DFT results

| Formula | System | Functional | Remark | Transition-state energy relative to the gas-phase reactant [eV] |
|---|---|---|---|---|
| the reaction Si2H6* → SiH3SiH2* + H* on Rh(211) precovered with 1.7 hfac per nm² | 1.78 nm² cell, hfac: hexafluoroacetylacetonate | optB88-vdW//rev-vdW-DF2 | the same calculation in rev-vdW-DF2 missed its lab check on clean surfaces' barriers; the layer has a lower arrangement that the search missed; the search may have missed a lower arrangement of the layer; the saddle is mainly another motion than the bond's breaking | -0.30 |
| the reaction H2* → 2 H* on Mo(110) precovered with 2.3 PhEt per nm² | 1.75 nm² cell, PhEt: ethylbenzene | optB88-vdW//rev-vdW-DF2 | the same calculation in rev-vdW-DF2 missed its lab check on clean surfaces' barriers; any barrier to entering the layer is left out | -0.29 |